{"formula": "Hf2Mn3Ir", "sg": "R-3m", "xc": "r2SCAN meta-GGA", "enthalpy of formation [eV atom⁻¹]": -0.49}
{"formula": "SrTeO4", "sg": "P2_1/c", "case": "nonmagnetic calculation", "xc": "r²SCAN+rVV10", "enthalpy of formation [eV atom⁻¹]": -2.04}
{"formula": "HfZr7Mo8O32", "sg": "I-42m", "xc": "r²SCAN+U", "enthalpy of formation [eV atom⁻¹]": -2.90}
{"formula": "Pm2InTe", "sg": "Cmcm", "xc": "r2SCAN meta-GGA", "enthalpy of formation [eV atom⁻¹]": -1.19}